DFT results

V4Nb2MoWTe16 in No. 38
functional: PET-OMat-S (machine-learned potential)
remark: doubtful: it includes the strain energy of another functional's geometry
formation energy per atom: -0.31 eV atom⁻¹

Mg2Pd5Au5 in No. 12
functional: MS-PBEl
remark: doubtful: it includes the strain energy of another functional's geometry
formation energy per atom: -0.41 eV atom⁻¹

Mg3AuZn8 in No. 160
functional: PET-OMAD-S (machine-learned potential)
formation energy per atom: -0.17 eV atom⁻¹

LaY3Hf4O14 in No. 166
functional: GGA-PBEsol
formation energy per atom: -3.68 eV atom⁻¹

Mo2S3Te in P2/m, sheet, 1 layer
functional: r2SCAN+D3(BJ)
formation energy per atom: -0.77 eV atom⁻¹

Hf2TaSe4Te2 in No. 12, two-dimensional (2D) nanosheet, 1 ML
functional: HSE06+D3(BJ)
remark: doubtful: it includes the strain energy of another functional's geometry
formation energy per atom: -0.91 eV atom⁻¹

HfZrS in Imm2
functional: PET-OMat-S (machine-learned potential)
formation energy per atom: -1.05 eV atom⁻¹

Y2AuAg3 in No. 99
functional: GGA-PBEsol
formation energy per atom: -0.49 eV atom⁻¹

TaMo2BC in No. 26
functional: GGA-PBEsol
formation energy per atom: -0.14 eV atom⁻¹

Sc3Cu in No. 71
functional: HSE06
remark: doubtful: it includes the strain energy of another functional's geometry
formation energy per atom: -0.11 eV atom⁻¹

SrAgVTe3 in P21/m
functional: r2SCAN+rVV10
remark: doubtful: it includes the strain energy of another functional's geometry
formation energy per atom: -0.87 eV atom⁻¹

Au2PdSn in I-4m2
functional: OFR2
remark: doubtful: it includes the strain energy of another functional's geometry
formation energy per atom: -0.17 eV atom⁻¹

PbSnS2 in No. 14
functional: LDA
remark: doubtful: it includes the strain energy of another functional's geometry
formation energy per atom: -0.54 eV atom⁻¹

Ta2Cr3Mn in No. 65
functional: GGA-PBEsol
formation energy per atom: 0.05 eV atom⁻¹

Zr5Mo in No. 123
functional: SOGGA
remark: doubtful: it includes the strain energy of another functional's geometry
formation energy per atom: 0.05 eV atom⁻¹

Ag2Zn3Ga2 in No. 12
functional: PET-OMAD-S (machine-learned potential)
remark: doubtful: it relaxed to a cell whose proportions differ from the given one's by over 8%
formation energy per atom: -0.02 eV atom⁻¹

Pt7Cu5 in No. 99
functional: LAK
remark: doubtful: it includes the strain energy of another functional's geometry
formation energy per atom: -0.12 eV atom⁻¹

In3AlGa2As3Sb3 in No. 157
functional: GGA-PBEsol
formation energy per atom: -0.16 eV atom⁻¹

Pt3S2O2 in P4232
functional: SevenNet-l3i5 (machine-learned potential)
formation energy per atom: -0.06 eV atom⁻¹

MnPtSe3S in No. 6
functional: LDA
remark: doubtful: it includes the strain energy of another functional's geometry
formation energy per atom: -0.36 eV atom⁻¹

Mo2Co3RhCu2 in C222
functional: SevenNet-l3i5 (machine-learned potential)
formation energy per atom: 0.00 eV atom⁻¹

HfTi3N4Se2 in No. 8
functional: HSE06
remark: doubtful: it includes the strain energy of another functional's geometry
formation energy per atom: -1.49 eV atom⁻¹

MnZnCr3AlSe8 in R3m
functional: MACE-MPA-0 (machine-learned potential)
formation energy per atom: -0.62 eV atom⁻¹

In2Al4N3P3 in No. 8
functional: r²SCAN
formation energy per atom: -0.42 eV atom⁻¹

BaCuO4 in P-1
functional: r²SCAN
formation energy per atom: -1.27 eV atom⁻¹

BaIn4Ge2 in P42/mnm
functional: SOGGA
remark: doubtful: it includes the strain energy of another functional's geometry
formation energy per atom: -0.22 eV atom⁻¹

Au7In6Sb2 in No. 164
functional: HSE06
remark: doubtful: it includes the strain energy of another functional's geometry
formation energy per atom: -0.12 eV atom⁻¹

cerium(III) sulfide in No. 62
functional: GGA-PBEsol
formation energy per atom: -2.05 eV atom⁻¹
measured: Ce2S3 (phase not stated): formation enthalpy = -284 kcal/mol (298 K)

Ca2Co3O5 in No. 65
functional: r²SCAN
formation energy per atom: -1.88 eV atom⁻¹

NaAlH4 in I41/a
functional: LDA
remark: doubtful: it includes the strain energy of another functional's geometry
formation energy per atom: -0.23 eV atom⁻¹
measured: formation enthalpy = -27 kcal/mol (298 K)

Sc4N2Te3 in Pnma
functional: HSE06
remark: doubtful: it includes the strain energy of another functional's geometry
formation energy per atom: -1.65 eV atom⁻¹

SnPt2Se6 in No. 162, two-dimensional (2D) nanosheet, 1 ML
functional: r²SCAN
remark: doubtful: it includes the strain energy of another functional's geometry
formation energy per atom: -0.46 eV atom⁻¹